First-principles data

Crystal & System & Theory & Remark & Log10 of the rate constant in cm³ molecule⁻¹ s⁻¹ (100 °C, high-pressure limit) & Log10 of the rate constant in cm³ molecule⁻¹ s⁻¹ (200 °C, high-pressure limit) & Log10 of the rate constant in cm³ molecule⁻¹ s⁻¹ (300 °C, high-pressure limit) & Log10 of the rate constant in cm³ molecule⁻¹ s⁻¹ (400 °C, high-pressure limit) \\
\hline
the gas-phase abstraction Nb(CH3O)5 + O → Nb(CH3O)4(HCHO) + OH & - & transition-state theory with Eckart tunneling on PW6B95-D3(BJ)//ωB97X-D3(BJ) & not checked against measurements; overstated, as the saddle lies below the reactants & -9.3 & -9.3 & -9.6 & -9.9 \\
the gas-phase ligand exchange Ni(CH2CHCH2)2 + GeH4 → NiH(CH2CHCH2) + GeH3CH2CHCH2 & - & transition-state theory with Eckart tunneling on PW6B95-D3(BJ)//ωB97X-D3(BJ) & not checked against measurements & -27.8 & -23.5 & -21.5 & -20.2 \\
formation of WO(SiF$_3$)F$_3$ from WOF$_4$ and SiF$_2$ via gas-phase insertion & - & transition-state theory with Eckart tunneling on CCSD(T)//ωB97X-D3(BJ) & the same calculation in ωB97M-V missed its lab check on rates; overstated, as the saddle lies below the reactants; may be far slower at low pressure; its basis overbinds saddles with such heavy atoms, so the barrier is probably too low & -14.0 & -14.1 & -14.1 & -14.1 \\
addition reaction MoOCl$_4$ + HF → Mo(OH)Cl$_4$F in the gas phase & - & transition-state theory with Eckart tunneling on PBE0-D3(BJ)//ωB97X-D3(BJ) & not checked against measurements; may be far slower at low pressure & -27.4 & -24.4 & -22.4 & -21.0 \\
gas-phase proton-transfer ligand exchange between CrO$_2$Cl$_2$ and (CH$_3$)$_3$CNH$_2$ forming CrO$_2$((CH$_3$)$_3$CNH)Cl + HCl & - & transition-state theory with Eckart tunneling on PBE0-D3(BJ)//ωB97X-D3(BJ) & the same calculation in ωB97M-V missed its lab check on rates & -19.6 & -18.8 & -18.2 & -17.7 \\
gas-phase protolysis Ti(N(CH3)2)3Cp + N2H4 → Ti(N(CH3)2)2(NH2NH)Cp + HN(CH3)2 & - & transition-state theory with Eckart tunneling on r2SCAN-D4//ωB97X-D3(BJ) & the same calculation in ωB97M-V missed its lab check on rates & -24.7 & -23.0 & -21.8 & -21.0 \\
the gas-phase protolysis Ru(OH)2Cl2 + H2O → Ru(OH)3Cl + HCl & - & transition-state theory with Eckart tunneling on r2SCAN-D4//ωB97X-D3(BJ) & the same calculation in ωB97M-V missed its lab check on rates; overstated, as the saddle lies below the reactants & -12.7 & -12.4 & -12.4 & -12.5 \\
the gas-phase reaction Hf(MeCp)2(CH3)2 + cyclo[OSiH2OSiH2OSiH2] → Hf(OSiH2OSiH2OSiH2(cyclo[C(CH3)CHCHCHCH]))(MeCp)(CH3)2 & second reactant: a molecular model of a siloxane ring of three Si; surface modeled: silica & transition-state theory with Eckart tunneling on r2SCAN-D4//ωB97X-D3(BJ) & not checked against measurements; another of the model's groups binds in the highest saddle, which may lie too low & -42.1 & -36.6 & -32.9 & -30.4 \\
the gas-phase silylation Zr(N(CH3)2)4 + Si2H6 → Zr(N(CH3)2)3(SiH3) + SiH3N(CH3)2 & - & transition-state theory with Eckart tunneling on PBE0-D3(BJ)//ωB97X-D3(BJ) & not checked against measurements & -23.0 & -21.6 & -20.6 & -19.8 \\
gas-phase reaction Hf(N(CH3)2)3Cp + cyclo[NHSiH2NHSiH2] → Hf(NHSiH2NHSiH2(cyclo[CHCHCHCHCH]))(N(CH3)2)3 & second reactant: a molecular model of a silazane ring of two Si; surface modeled: silicon nitride & transition-state theory with Eckart tunneling on PBE0-D3(BJ)//ωB97X-D3(BJ) & not checked against measurements; another of the model's groups binds in the highest saddle, which may lie too low; a structure keeps a stray imaginary mode; part of the path wasn't followed, so the barrier may be higher & -23.9 & -22.4 & -21.3 & -20.6 \\
the gas-phase silylation Hf(N(CH3)2)3Cp + SiH4 → Hf(N(CH3)2)3(SiH3) + CpH & - & transition-state theory with Eckart tunneling on r2SCAN-D4//ωB97X-D3(BJ) & not checked against measurements & -43.8 & -37.4 & -33.1 & -30.1 \\
oxidative-addition channel of the gas-phase Ir(acac)(CO)$_2$ + H$_2$S reaction leading to IrH(acac)(SH)(CO)$_2$ & acac: acetylacetonate & transition-state theory with Eckart tunneling on PW6B95-D3(BJ)//ωB97X-D3(BJ) & the same calculation in ωB97M-V missed its lab check on rates; may be far slower at low pressure & -25.7 & -23.1 & -21.3 & -20.0 \\